At the r2SCAN+rVV10 level, cubic Rb2MnH6 (Fm-3m, #225) shows an elongation of the equilibrium morphology of 1, a flatness of the Wulff polyhedron of 1, a Wulff-averaged surface energy of 0.19 J/m^2 and a 5 nm particle formation energy of -0.191 eV atom⁻¹.

At the r2SCAN+rVV10 level, monoclinic Sc5AsSe5 (C2/m, #12) shows an elongation of the equilibrium morphology of 1.03, a flatness of the Wulff polyhedron of 1.11, a percentage of total facet area from the dominant form in the equilibrium morphology of 36 %, a Wulff-averaged surface energy of 0.709 J/m^2, a 5 nm particle formation energy of -1.774 eV atom⁻¹ and a sphericity of the equilibrium crystal shape of 0.82.

According to DFT (r2SCAN), MAX-phase Ti2GaN has an elongation of the equilibrium morphology of 1.41, a flatness of the Wulff polyhedron of 1, a percentage of total facet area from the dominant form in the equilibrium morphology of 45 %, a Wulff-averaged surface energy of 2.01 J/m^2, a 5 nm particle formation energy of -1.117 eV atom⁻¹ and a sphericity of the equilibrium crystal shape of 0.93.

At the r2SCAN+rVV10 level, In2SbSe (I41/amd) shows an elongation of the equilibrium morphology of 1, a flatness of the Wulff polyhedron of 1.17, a percentage of total facet area from the dominant form in the equilibrium morphology of 32 %, a Wulff-averaged surface energy of 0.516 J/m^2, a 5 nm particle formation energy of -0.257 eV atom⁻¹ and a sphericity of the equilibrium crystal shape of 0.90.

According to r2SCAN+rVV10, orthorhombic LiYbBi (Pnma, #62) has an elongation of the equilibrium morphology of 1.05, a flatness of the Wulff polyhedron of 1.01, a percentage of total facet area from the dominant form in the equilibrium morphology of 30 %, a Wulff-averaged surface energy of 0.826 J/m^2, a 5 nm particle formation energy of -0.734 eV atom⁻¹ and a sphericity of the equilibrium crystal shape of 0.95.

At the r2SCAN+rVV10 level, orthorhombic Cs2Pd3S4 (Fmmm, #69) shows an elongation of the equilibrium morphology of 1.08, a flatness of the Wulff polyhedron of 4.65, a percentage of total facet area from the dominant form in the equilibrium morphology of 69 %, a Wulff-averaged surface energy of 0.40 J/m^2, a 5 nm particle formation energy of -0.776 eV atom⁻¹ and a sphericity of the equilibrium crystal shape of 0.64.

At the DFT (r2SCAN) level, tetragonal Fe3Co4Ge (P4/mmm, #123) shows an elongation of the equilibrium morphology of 1, a flatness of the Wulff polyhedron of 1.01, a Wulff-averaged surface energy of 2.41 J/m^2, a 5 nm particle formation energy of 0.014 eV atom⁻¹ and a sphericity of the equilibrium crystal shape of 0.95.

According to DFT (r2SCAN), orthorhombic Sc3As2Se (Immm, #71) has an elongation of the equilibrium morphology of 1, a flatness of the Wulff polyhedron of 1.015, a Wulff-averaged surface energy of 0.68 J/m^2, a 5 nm particle formation energy of -1.596 eV atom⁻¹ and a sphericity of the equilibrium crystal shape of 0.81.

According to DFT (r2SCAN), orthorhombic HfVAs (Pnma, #62) has an elongation of the equilibrium morphology of 1.07, a flatness of the Wulff polyhedron of 1.01, a percentage of total facet area from the dominant form in the equilibrium morphology of 33 %, a Wulff-averaged surface energy of 1.836 J/m^2, a 5 nm particle formation energy of -0.649 eV atom⁻¹ and a sphericity of the equilibrium crystal shape of 0.94.

At the DFT (r2SCAN) level, monoclinic Tl3LaO6 (P21/m, #11) shows an elongation of the equilibrium morphology of 1.1, a flatness of the Wulff polyhedron of 1, a percentage of total facet area from the dominant form in the equilibrium morphology of 30 %, a Wulff-averaged surface energy of 0.81 J/m^2, a 5 nm particle formation energy of -1.389 eV atom⁻¹ and a sphericity of the equilibrium crystal shape of 0.91.

At the r2SCAN+rVV10 level, monoclinic Ce3GeTe2 (C2/m, #12) shows an elongation of the equilibrium morphology of 1, a flatness of the Wulff polyhedron of 1, a Wulff-averaged surface energy of 0.717 J/m^2 and a 5 nm particle formation energy of -1.291 eV atom⁻¹.

At the DFT (r2SCAN) level, orthorhombic Zr2BN (Cmcm, #63) shows an elongation of the equilibrium morphology of 1.02, a flatness of the Wulff polyhedron of 1.267, a percentage of total facet area from the dominant form in the equilibrium morphology of 53 %, a Wulff-averaged surface energy of 1.88 J/m^2, a 5 nm particle formation energy of -1.157 eV atom⁻¹ and a sphericity of the equilibrium crystal shape of 0.86.

At the r2SCAN+rVV10 level, InNbS2 (P-6m2) (remark: with most of the surface rearranged) shows an elongation of the equilibrium morphology of 1, a flatness of the Wulff polyhedron of 2.345, a percentage of total facet area from the dominant form in the equilibrium morphology of 47 %, a Wulff-averaged surface energy of 0.78 J/m^2, a 5 nm particle formation energy of -0.920 eV atom⁻¹ and a sphericity of the equilibrium crystal shape of 0.84.

At the DFT (r2SCAN) level, orthorhombic ordered Hf0.25Ti0.75N (Cmmm, #65) shows an elongation of the equilibrium morphology of 1.02, a flatness of the Wulff polyhedron of 1, a Wulff-averaged surface energy of 1.506 J/m^2, a 5 nm particle formation energy of -1.765 eV atom⁻¹ and a sphericity of the equilibrium crystal shape of 0.81.

At the r2SCAN+rVV10 level, monoclinic La3Mg3Ru2 (C2/m, #12) shows an elongation of the equilibrium morphology of 1.03, a flatness of the Wulff polyhedron of 1.07, a percentage of total facet area from the dominant form in the equilibrium morphology of 17 %, a Wulff-averaged surface energy of 0.919 J/m^2, a 5 nm particle formation energy of 0.017 eV atom⁻¹ and a sphericity of the equilibrium crystal shape of 0.95.

According to DFT (r2SCAN), B-type dysprosium(III) oxide has an elongation of the equilibrium morphology of 1.03, a flatness of the Wulff polyhedron of 1.26, a percentage of total facet area from the dominant form in the equilibrium morphology of 26 %, a Wulff-averaged surface energy of 1.12 J/m^2, a 5 nm particle formation energy of -3.748 eV atom⁻¹ and a sphericity of the equilibrium crystal shape of 0.884.

At the r2SCAN+rVV10 level, cubic MgNi3 (Pm-3m, #221) shows an elongation of the equilibrium morphology of 1, a flatness of the Wulff polyhedron of 1, a percentage of total facet area from the dominant form in the equilibrium morphology of 38 %, a Wulff-averaged surface energy of 2.048 J/m^2, a 5 nm particle formation energy of 0.173 eV atom⁻¹ and a sphericity of the equilibrium crystal shape of 0.97.

At the r2SCAN+rVV10 level, orthorhombic CeNi2Ga (Pmma, #51) shows an elongation of the equilibrium morphology of 1.13, a flatness of the Wulff polyhedron of 1.45, a percentage of total facet area from the dominant form in the equilibrium morphology of 30 %, a Wulff-averaged surface energy of 1.505 J/m^2, a 5 nm particle formation energy of -0.292 eV atom⁻¹ and a sphericity of the equilibrium crystal shape of 0.91.

At the r2SCAN+rVV10 level, orthorhombic La4IrSe3 (Cmmm, #65) shows an elongation of the equilibrium morphology of 1.02, a flatness of the Wulff polyhedron of 1.012, a percentage of total facet area from the dominant form in the equilibrium morphology of 63 %, a Wulff-averaged surface energy of 0.78 J/m^2, a 5 nm particle formation energy of -1.685 eV atom⁻¹ and a sphericity of the equilibrium crystal shape of 0.84.

At the DFT (r2SCAN) level, C15 ZrZn2 (Fd-3m) shows an elongation of the equilibrium morphology of 1, a flatness of the Wulff polyhedron of 1, a percentage of total facet area from the dominant form in the equilibrium morphology of 51 %, a Wulff-averaged surface energy of 1.711 J/m^2, a 5 nm particle formation energy of -0.157 eV atom⁻¹ and a sphericity of the equilibrium crystal shape of 0.98.

At the DFT (r2SCAN) level, hexagonal Zr6CoAl2 (P-62m, #189) shows an elongation of the equilibrium morphology of 1.02, a flatness of the Wulff polyhedron of 1, a percentage of total facet area from the dominant form in the equilibrium morphology of 34 %, a Wulff-averaged surface energy of 1.78 J/m^2, a 5 nm particle formation energy of -0.054 eV atom⁻¹ and a sphericity of the equilibrium crystal shape of 0.97.

At the r2SCAN+rVV10 level, triclinic La3Re2O9 (P-1, #2) shows an elongation of the equilibrium morphology of 1.01, a flatness of the Wulff polyhedron of 1.037, a percentage of total facet area from the dominant form in the equilibrium morphology of 20 %, a Wulff-averaged surface energy of 1.18 J/m^2, a 5 nm particle formation energy of -2.808 eV atom⁻¹ and a sphericity of the equilibrium crystal shape of 0.91.

At the r2SCAN+rVV10 level, Ba3Ag4Bi4 (Immm) shows an elongation of the equilibrium morphology of 1.05, a flatness of the Wulff polyhedron of 1.23, a percentage of total facet area from the dominant form in the equilibrium morphology of 28 %, a Wulff-averaged surface energy of 0.67 J/m^2, a 5 nm particle formation energy of -0.480 eV atom⁻¹ and a sphericity of the equilibrium crystal shape of 0.95.

At the r2SCAN+rVV10 level, hexagonal Y5In3 (P63/mcm, #193) shows an elongation of the equilibrium morphology of 1, a flatness of the Wulff polyhedron of 1.16, a percentage of total facet area from the dominant form in the equilibrium morphology of 25 %, a Wulff-averaged surface energy of 1.214 J/m^2, a 5 nm particle formation energy of -0.267 eV atom⁻¹ and a sphericity of the equilibrium crystal shape of 0.97.

At the DFT (r2SCAN) level, Gd3N2S (P-3m1) shows an elongation of the equilibrium morphology of 1.04, a flatness of the Wulff polyhedron of 1, a percentage of total facet area from the dominant form in the equilibrium morphology of 98 %, a Wulff-averaged surface energy of 0.90 J/m^2, a 5 nm particle formation energy of -1.803 eV atom⁻¹ and a sphericity of the equilibrium crystal shape of 0.81.

At the r2SCAN+rVV10 level, La2Cu3Zn2 (Cmcm) shows an elongation of the equilibrium morphology of 1.01, a flatness of the Wulff polyhedron of 1.01, a percentage of total facet area from the dominant form in the equilibrium morphology of 37 %, a Wulff-averaged surface energy of 1.21 J/m^2, a 5 nm particle formation energy of -0.042 eV atom⁻¹ and a sphericity of the equilibrium crystal shape of 0.95.

At the DFT (r2SCAN) level, Ti3CrAl2 (Cmmm) shows an elongation of the equilibrium morphology of 1.01, a flatness of the Wulff polyhedron of 1.07, a percentage of total facet area from the dominant form in the equilibrium morphology of 17 %, a Wulff-averaged surface energy of 2.224 J/m^2, a 5 nm particle formation energy of -0.023 eV atom⁻¹ and a sphericity of the equilibrium crystal shape of 0.96.

At the DFT (r2SCAN) level, Y3CuO6 (P-1) shows an elongation of the equilibrium morphology of 1.1, a flatness of the Wulff polyhedron of 1.2, a percentage of total facet area from the dominant form in the equilibrium morphology of 34 %, a Wulff-averaged surface energy of 1.169 J/m^2, a 5 nm particle formation energy of -2.940 eV atom⁻¹ and a sphericity of the equilibrium crystal shape of 0.87.

According to DFT (r2SCAN), La3Ni2O7 (Cmcm) has an elongation of the equilibrium morphology of 1.04, a flatness of the Wulff polyhedron of 1.19, a percentage of total facet area from the dominant form in the equilibrium morphology of 32 %, a Wulff-averaged surface energy of 1.191 J/m^2, a 5 nm particle formation energy of -2.658 eV atom⁻¹ and a sphericity of the equilibrium crystal shape of 0.95.

According to DFT (r2SCAN), tetragonal FeIrO4 (I41md, #109) has an elongation of the equilibrium morphology of 1.147, a flatness of the Wulff polyhedron of 1, a percentage of total facet area from the dominant form in the equilibrium morphology of 38 %, a Wulff-averaged surface energy of 1.37 J/m^2, a 5 nm particle formation energy of -1.066 eV atom⁻¹ and a sphericity of the equilibrium crystal shape of 0.94.

According to r2SCAN+rVV10, orthorhombic DyWB4 (Pbam, #55) has an elongation of the equilibrium morphology of 1.045, a flatness of the Wulff polyhedron of 1.03, a percentage of total facet area from the dominant form in the equilibrium morphology of 37 %, a Wulff-averaged surface energy of 2.91 J/m^2, a 5 nm particle formation energy of -0.425 eV atom⁻¹ and a sphericity of the equilibrium crystal shape of 0.93.

According to r2SCAN+rVV10, Cu2MgSiTe4 (I-42m) has an elongation of the equilibrium morphology of 1, a flatness of the Wulff polyhedron of 1.18, a Wulff-averaged surface energy of 0.53 J/m^2, a 5 nm particle formation energy of -0.202 eV atom⁻¹, a sphericity of the equilibrium crystal shape of 0.95 and an A({001})/A_total from the Wulff construction of 15.8 %.